{"compound": "Ni₆SbSn", "space_group": "P4/mmm", "method": "r²SCAN", "interband contribution to ε2 at 0.5 eV": 20, "interband contribution to ε2 at 0.75 eV": 35, "interband contribution to ε2 at 1 eV": 68, "interband contribution to ε2 at 1.25 eV": 59, "interband contribution to ε2 at 1.5 eV": 44, "interband contribution to ε2 at 2 eV": 18}
{"compound": "Ag₁₁SrZn", "space_group": "C2/m", "method": "r²SCAN", "interband contribution to ε2 at 0.5 eV": 92, "interband contribution to ε2 at 0.75 eV": 59, "interband contribution to ε2 at 1 eV": 44, "interband contribution to ε2 at 1.25 eV": 22, "interband contribution to ε2 at 1.5 eV": 13, "interband contribution to ε2 at 2 eV": 6.1}
{"compound": "Al₇Au₃Ho", "space_group": "R-3c", "method": "r²SCAN", "interband contribution to ε2 at 0.5 eV": 20, "interband contribution to ε2 at 0.75 eV": 18, "interband contribution to ε2 at 1 eV": 24, "interband contribution to ε2 at 1.25 eV": 31, "interband contribution to ε2 at 1.5 eV": 29, "interband contribution to ε2 at 2 eV": 33}
{"compound": "As₃K₃Sn", "space_group": "Cm", "method": "r²SCAN+rVV10", "interband contribution to ε2 at 0.5 eV": 5.8, "interband contribution to ε2 at 0.75 eV": 1.9, "interband contribution to ε2 at 1 eV": 1.4, "interband contribution to ε2 at 1.25 eV": 0.94, "interband contribution to ε2 at 1.5 eV": 1.4, "interband contribution to ε2 at 2 eV": 2.8}
{"compound": "Fe₂GaSc", "space_group": "Pmma", "method": "r²SCAN", "interband contribution to ε2 at 0.5 eV": 60, "interband contribution to ε2 at 0.75 eV": 46, "interband contribution to ε2 at 1 eV": 37, "interband contribution to ε2 at 1.25 eV": 27, "interband contribution to ε2 at 1.5 eV": 26, "interband contribution to ε2 at 2 eV": 19}
{"compound": "B₃Pd₇", "space_group": "P6₃mc", "method": "r²SCAN", "interband contribution to ε2 at 3 eV": 11, "interband contribution to ε2 at 5 eV": 7.9}
{"compound": "F₆HHg₂", "space_group": "C2/m", "method": "r²SCAN", "interband contribution to ε2 at 3 eV": 1.3, "interband contribution to ε2 at 5 eV": 1.6}
{"compound": "Pr2Ni5B4", "space_group": "C2/m", "method": "r²SCAN", "interband contribution to ε2 at 3 eV": 13, "interband contribution to ε2 at 5 eV": 7.4}
{"compound": "SrTl", "space_group": "Pm-3m", "method": "r²SCAN", "interband contribution to ε2 at 0.5 eV": 46, "interband contribution to ε2 at 0.75 eV": 25, "interband contribution to ε2 at 1 eV": 21, "interband contribution to ε2 at 1.25 eV": 18, "interband contribution to ε2 at 1.5 eV": 14, "interband contribution to ε2 at 2 eV": 5.3}
{"compound": "Hf₄Sc₄Zr", "space_group": "C2/m", "method": "r²SCAN", "interband contribution to ε2 at 3 eV": 13, "interband contribution to ε2 at 5 eV": 7.0}
{"compound": "Nb₁₄PtRh", "space_group": "Cmmm", "method": "r²SCAN", "interband contribution to ε2 at 3 eV": 18, "interband contribution to ε2 at 5 eV": 16}
{"compound": "Co₃Pt₅", "space_group": "P4/mmm", "method": "r²SCAN", "interband contribution to ε2 at 0.5 eV": 77, "interband contribution to ε2 at 0.75 eV": 55, "interband contribution to ε2 at 1 eV": 48, "interband contribution to ε2 at 1.25 eV": 42, "interband contribution to ε2 at 1.5 eV": 36, "interband contribution to ε2 at 2 eV": 24}
{"compound": "Ca₃Mg₄Y", "space_group": "P4/mmm", "method": "r²SCAN", "interband contribution to ε2 at 3 eV": 7.7, "interband contribution to ε2 at 5 eV": 2.7}
{"compound": "Sc3ZrAl8", "space_group": "P3m1", "method": "r²SCAN", "interband contribution to ε2 at 3 eV": 18, "interband contribution to ε2 at 5 eV": 9.8}
{"compound": "AsBaPd", "space_group": "P6₃/mmc", "method": "r²SCAN+rVV10", "interband contribution to ε2 at 3 eV": 4.9, "interband contribution to ε2 at 5 eV": 6.0}
{"compound": "VW14Mo", "space_group": "Cmmm", "method": "r²SCAN", "interband contribution to ε2 at 0.5 eV": 16, "interband contribution to ε2 at 0.75 eV": 26, "interband contribution to ε2 at 1 eV": 23, "interband contribution to ε2 at 1.25 eV": 26, "interband contribution to ε2 at 1.5 eV": 27, "interband contribution to ε2 at 2 eV": 25}
{"compound": "NiPdSc₂", "space_group": "Fm-3m", "method": "r²SCAN", "interband contribution to ε2 at 0.5 eV": 5.7, "interband contribution to ε2 at 0.75 eV": 11, "interband contribution to ε2 at 1 eV": 12, "interband contribution to ε2 at 1.25 eV": 9.5, "interband contribution to ε2 at 1.5 eV": 6.9, "interband contribution to ε2 at 2 eV": 7.5}
{"compound": "BaNi₂Zn", "space_group": "R-3m", "method": "r²SCAN", "interband contribution to ε2 at 3 eV": 9.5, "interband contribution to ε2 at 5 eV": 2.6}
{"compound": "Ag4AuZn4", "space_group": "I4/mmm", "method": "r²SCAN", "interband contribution to ε2 at 3 eV": 8.1, "interband contribution to ε2 at 5 eV": 3.4}
{"compound": "CaLa₆Zn₅", "space_group": "Cmmm", "method": "r²SCAN", "interband contribution to ε2 at 0.5 eV": 87, "interband contribution to ε2 at 0.75 eV": 51, "interband contribution to ε2 at 1 eV": 39, "interband contribution to ε2 at 1.25 eV": 35, "interband contribution to ε2 at 1.5 eV": 32, "interband contribution to ε2 at 2 eV": 19}
{"compound": "Ga₄Ir₂La₃", "space_group": "C2/m", "method": "r²SCAN", "interband contribution to ε2 at 3 eV": 13, "interband contribution to ε2 at 5 eV": 8.3}
{"compound": "Y2MnPdC", "space_group": "P4/mmm", "method": "r²SCAN", "interband contribution to ε2 at 0.5 eV": 36, "interband contribution to ε2 at 0.75 eV": 29, "interband contribution to ε2 at 1 eV": 22, "interband contribution to ε2 at 1.25 eV": 26, "interband contribution to ε2 at 1.5 eV": 17, "interband contribution to ε2 at 2 eV": 11}
{"compound": "NiPtW", "space_group": "Imm2", "method": "r²SCAN", "interband contribution to ε2 at 3 eV": 26, "interband contribution to ε2 at 5 eV": 9.4}
{"compound": "Ga₃LaMg", "space_group": "Cmcm", "method": "r²SCAN", "interband contribution to ε2 at 0.5 eV": 32, "interband contribution to ε2 at 0.75 eV": 20, "interband contribution to ε2 at 1 eV": 24, "interband contribution to ε2 at 1.25 eV": 21, "interband contribution to ε2 at 1.5 eV": 23, "interband contribution to ε2 at 2 eV": 18}
{"compound": "AuCu3-type Tl₃U", "method": "r²SCAN", "interband contribution to ε2 at 3 eV": 9.3, "interband contribution to ε2 at 5 eV": 7.8}
{"compound": "Hf2CuSi", "space_group": "P21/m", "method": "r²SCAN", "interband contribution to ε2 at 0.5 eV": 58, "interband contribution to ε2 at 0.75 eV": 40, "interband contribution to ε2 at 1 eV": 30, "interband contribution to ε2 at 1.25 eV": 22, "interband contribution to ε2 at 1.5 eV": 16, "interband contribution to ε2 at 2 eV": 13}
{"compound": "CHfSeZr", "space_group": "P-6m2", "method": "r²SCAN", "interband contribution to ε2 at 0.5 eV": 38, "interband contribution to ε2 at 0.75 eV": 32, "interband contribution to ε2 at 1 eV": 32, "interband contribution to ε2 at 1.25 eV": 28, "interband contribution to ε2 at 1.5 eV": 23, "interband contribution to ε2 at 2 eV": 12}
{"compound": "Mn₂PdTi₃", "space_group": "P4/mmm", "method": "r²SCAN", "interband contribution to ε2 at 0.5 eV": 40, "interband contribution to ε2 at 0.75 eV": 45, "interband contribution to ε2 at 1 eV": 47, "interband contribution to ε2 at 1.25 eV": 43, "interband contribution to ε2 at 1.5 eV": 32, "interband contribution to ε2 at 2 eV": 29}
{"compound": "N₈NbTi₇", "space_group": "Fm-3m", "method": "r²SCAN", "interband contribution to ε2 at 0.5 eV": 51, "interband contribution to ε2 at 0.75 eV": 19, "interband contribution to ε2 at 1 eV": 8.7, "interband contribution to ε2 at 1.25 eV": 5.7, "interband contribution to ε2 at 1.5 eV": 3.4, "interband contribution to ε2 at 2 eV": 1.8}
{"compound": "Ba₂In₇Mg", "space_group": "P-4m2", "method": "r²SCAN", "interband contribution to ε2 at 3 eV": 14, "interband contribution to ε2 at 5 eV": 4.1}
{"compound": "Ca₅InPd₂", "space_group": "I4/mcm", "method": "r²SCAN", "interband contribution to ε2 at 3 eV": 4.3, "interband contribution to ε2 at 5 eV": 4.2}
{"compound": "Sc3FeCo2", "space_group": "P4/mmm", "method": "r²SCAN", "interband contribution to ε2 at 0.5 eV": 16, "interband contribution to ε2 at 0.75 eV": 15, "interband contribution to ε2 at 1 eV": 22, "interband contribution to ε2 at 1.25 eV": 18, "interband contribution to ε2 at 1.5 eV": 14, "interband contribution to ε2 at 2 eV": 14}